First-principles data

compound, space group, case, functional, remark, "calculated direct gap Eg,dir [eV]"
ordered Ge0.5Si4.5C, "Pmm2, orthorhombic", +2.4% strain applied along the [100] axis, MS0, doubtful: the gap is so narrow that the bands may be crossed or inverted, 0.056